Simulation summary

Within r2SCAN, an O atom (neighbours Zn at 1.85 Å (which has 3 O), Ga at 1.91 Å (4 O), In at 2.21 Å (6 O), In at 2.41 Å (6 O); 2.69 Å from the defect) at interstitial H (charge 0; as H on metal; nearest metals Zn at 1.8 Å, Zn at 1.8 Å, Zn at 2.8 Å, Ga at 3.1 Å and Ga at 3.1 Å) in low-density amorphous structure of InGaZnO4 at 5.53 grams per cubic centimetre (remark: a learned potential made the glass; the structure isn't a minimum in HSE06; this form is never the stable one in HSE06) is found to have a net s spin on the atom (in its PAW sphere) of 0.002 electrons and a net p spin on the atom (in its PAW sphere) of 0.055 electrons.

the reaction RuO4* → RuO3* + O* on Ru(0001) precovered with 9.8 O per nm² (1.02 nm² cell) was studied in rev-vdW-DF2 (remark: this method puts whole depositions too far uphill), where its reaction energy (each species adsorbed separately) equals -1.02 eV.

Within r²SCAN ΔSCF on r²SCAN+rVV10 geometries, a Cl atom (bonded to Mo; accepting an H bond from O) of intact adsorbed MoO2Cl2 on amorphous HfO2 with a surface OH density of 6.7 nm⁻² (surface concentration Γ = 0.84 nm⁻²) (remark: its lab check passed, but had no case like this; one small patch, and a learned potential made the glass) is found to have a core-level Cl 2p3/2 binding energy (from the vacuum level of the adsorbate-free surface, calibrated to one measured line) of 203.14 eV.

Within r2SCAN, S_Al at the Σ5 (210)[001] STGB of CsCl-type RuAl (Al-site substitution, d = 3.6 Å from the GB plane, GB area per solute 1.19 nm²) (remark: not checked against measurements) is found to have a segregation energy from a substitutional site in bulk RuAl (negative if bound) of 0.13 eV.

The complex formed by substitutional As on the N site and a missing N atom in GaN (gallium(III) nitride) (charge 0, spin 1/2, about Cs symmetry, nucleus: N with 4 Ga at 1.92 to 1.97 Å, 4.7 Å from the atom with the most spin) was studied in DD-PBE0 on HSE06 geometries, where its isotropic ¹⁴N hyperfine coupling a equals 29.2 MHz, its axial ¹⁴N hyperfine coupling b (A∥ = a + 2b) equals 3.79 MHz, its quadrupole coupling eQVzz/h of ¹⁴N equals -0.15 MHz and its net spin on the atom (in its Voronoi cell) equals 0.080 electrons.

A random distribution of carbon vacancies in TaC (tantalum monocarbide) (space group Fm-3m, #225) (12.0 defects per 100 lattice sites, i.e. 24% of the C sublattice, static lattice, directionally averaged) was studied in r²SCAN + Kubo-Greenwood on PBEsol geometries (remark: not checked against measurements), where its residual resistivity equals 148 μΩ cm and its residual resistivity per defect concentration equals 12 μΩ cm per % of sites.

Within RPBE, a regular Si-O bond near the interface of nitrided SiO2 on 4H-SiC(11-20) (0.7 Å into the amorphous SiO2 from interface 1, total charge 0, reaction: Si-O + HF → Si-F + H-O) (remark: one path at one site in one model; an end point may not be fully relaxed; not checked against measurements) is found to have a forward barrier of 1.05 eV, a reverse barrier of 0.12 eV and a reaction energy (final less initial state) of 0.94 eV.

Within LAK ΔSCF on r²SCAN geometries, a Ti atom (bonded to 3 N at 2.05 to 2.10 Å, 1 O at 2.31 Å and 1 Zr at 3.46 Å; in the electrode's outer plane that the polarization points towards) in a stack of orthorhombic Hf0.5Zr0.5O2 between TiN(111) electrodes (remark: atoms' shifts narrowly missed their lab check; one small model of the interface; the stack's own moments are left out) is found to have a core-level Ti 2p3/2 binding energy (from the Fermi level, calibrated to one measured line) of 454.40 eV and a core-level Ti 2p binding-energy shift (relative to the mean line inside the electrode) of -0.58 eV.

the aqueous cleavage of the Si-O bond of Si(OH)2-O in the ring Si(OH)2O(Si(OH)2O)2 (a cluster model of strained SiO2) by water (pure water, 3 explicit water molecules added, via the associative pathway) was studied in ωB97M-V/SMD//B3LYP-D4 (remark: this method missed its lab check), where its Gibbs energy barrier at 25 °C (largest rise from the reactants or any minimum reached first) equals 86.4 kJ/mol and its log10 of the Eyring rate per bond in s⁻¹ (25 °C, in pure water) equals -2.3.

Within r2SCAN, vacancy-mediated In diffusion on the Co sublattice in CaF2-type cobalt disilicide (path: the lowest for long-range travel) (remark: not checked against measurements) is found to have a migration barrier of 3.20 eV, a migration volume (positive if pressure raises the barrier) of 5.6 Å³, a slope of the migration barrier with tensile biaxial strain in the (001) plane (minimum over orientations) of -100 meV/%, a slope of the migration barrier with tensile biaxial strain in the (001) plane (maximum over orientations) of 16 meV/%, a slope of the migration barrier with tensile strain under uniaxial stress along [100] (minimum over orientations) of -61 meV/% and a slope of the migration barrier with tensile strain under uniaxial stress along [100] (maximum over orientations) of 11 meV/%.

a single nitrogen vacancy near the interface of fully strained Al0.5Ga0.5N on (0001)-oriented GaN (6.2 Å deep in GaN from interface 2, the N-polar (000-1) face of GaN in contact with Al0.5Ga0.5N, 4-fold Ga coordinated) was studied in HSE06 (remark: one site in one model; this method missed its lab check), where its transition level above valence band of GaN (+3/+1) equals 0.45 eV, its transition level below conduction band of GaN (+3/+1) equals 2.76 eV, its transition level above valence band of Al0.5Ga0.5N (+3/+1) equals 0.68 eV, its transition level below conduction band of Al0.5Ga0.5N (+3/+1) equals 3.47 eV, its transition level above valence band of GaN (+1/0) equals 3.12 eV and its transition level below conduction band of GaN (+1/0) equals 0.09 eV.

Within PBEsol, the band of the O-H stretch of hydrogen-bonded OH bonded to Si (the higher in wavenumber of 2 such; 7 modes per cell) on α-quartz SiO2(0001) with 9.7 geminal silanols per nm² (cell area 1.4 nm²) is found to have a mean length of the stretching bonds of 0.991 Å.

H adatom on Mo(321) already carrying 10.8 F atoms/nm² (surface cell area 1.11 nm²) was studied in optB88-vdW//rev-vdW-DF2 (remark: the same calculation in rev-vdW-DF2 missed its lab check on clean surfaces), where its formation energy (against H2(g)) equals -0.21 eV and its change in adsorption energy from the clean surface (positive if weaker) equals 0.55 eV.

Within scalar-relativistic CCSD(T), an isolated pair of neutral Ar and Cu atoms (lowest electronic state found, head-on collision, by centre-of-mass energy) (remark: not checked against measurements) is found to have a distance of closest approach (at 1000 eV) of 0.501 Å and a distance of closest approach (at 3000 eV) of 0.3332 Å.

Within r²SCAN ΔSCF on HSE06+D3(BJ) geometries, an O atom (bonded to 2 Hf at 1.98 to 2.00 Å with an angle of 103°; 0.0 Å from the defect's centre; 1.6 Å into the amorphous HfO2 from the interface) at an O dangling bond (backed by two Hf) (charge -1; 1.6 Å into the amorphous HfO2 from the interface) in a stack of a-HfO2/1L-WSe2 heterostructure (remark: atoms' shifts narrowly missed their lab check; one small model of the interface) is found to have a core-level O 1s binding-energy shift (relative to the same atom without the defect) of -2.79 eV.

The removal of one surface atom as SiH2(g) on initially bare Si(111), with adatoms and rest atoms (2×2), after adsorbing 15.6 H per nm² (1.53 nm² cell) was studied in HSE06//r²SCAN+rVV10 (remark: not checked against measurements; a rebuilt layer, which a real surface needn't reach; an upper bound), where its removal energy (at the easiest site found, with any ligands taken from the surface) equals 2.58 eV.